DFT results

Formula, Symmetry, Case, Method, Result
HfTiB4, Pmmm, -, hybrid DFT (HSE06), lowest optical phonon at the zone centre (negative if imaginary) 240.5 cm⁻¹
Mo-Ru-Al compound MoRu4Al3, "P4/mmm, no. 123", -, PET-OMat-S (machine-learned potential), bulk modulus 224 GPa
KLiPdCl6 (potassium lithium palladium chloride), "P312, no. 149", -, DFT (r2SCAN), hole mass (harmonic mean over directions) 4.439 m_e
SrO2, Cmcm, -, r²SCAN+D3(BJ), static dielectric constant 6.4
MgCu2SiS2Te2, "C2, no. 5", -, DFT (r2SCAN), formation energy -0.56 eV per atom
ordered CuBr0.5I0.5, "P4_2cm, no. 101", -, PBEsol+D3(BJ), volume 23.4 Å³ per atom
Ta3Nb3As3Sb2P, "C2, no. 5", under biaxial strain of -2.25% in the (001) plane, DFT-PBEsol, "energy relative to the unstrained cell 23.82 meV/atom; mean in-plane stress, positive in tension -9.800 GPa"
ordered Cd0.5Zn0.5Se0.75Te0.25, "C2, no. 5", -, DFT-PBEsol, lattice constant a 13.19 Å; lattice constant b 5.979 Å; lattice constant c 5.987 Å; density 5.659 g/cm³; mean distance to the nearest neighbour 2.515 Å; β of the conventional cell 116.5 °